## dimer-reconstructed Si(100)-(2×1) surface with each dimer atom capped by one F, etch step (*Si)2(*SiF)Si• + CF4(g) → (*Si)2(*SiF)SiF + CF3(g) (the dangling bond taking F from CF4), 1.18 nm² surface cell
transition-state theory on rev-vdW-DF2//r2SCAN+rVV10 results
remark: r2SCAN+rVV10 missed its lab check on barriers; its electronic state is in doubt; semilocal DFT tends to lower or remove radicals' barriers
lg(r/s⁻¹) per free surface site at 25 °C, starting from the gas at a pressure of 1 Torr: -10.5
lg(r/s⁻¹) per free surface site at 250 °C, starting from the gas at a pressure of 1 Torr: -4.5
lg(r/s⁻¹) per free surface site at 600 °C, starting from the gas at a pressure of 1 Torr: -1.1
log10 of the rate constant (s⁻¹) from the adsorbed state at 25 °C: -2.8
log10 of the rate constant (s⁻¹) from the adsorbed state at 250 °C: 4.0